DFT results

| Formula | Method | Mass density [g cm⁻³] | E<sub>compound</sub> − E<sub>competing</sub> phases [meV atom⁻¹] | Cohesive energy of the solid [eV per atom] | experimental value |
|---|---|---|---|---|---|
| alpha-berlinite (AlPO<sub>4</sub>) | GGA-PBE | 2.46 | 9 | 5.85 | density = 2.59 g/cm³ (hexagonal, 298 K) |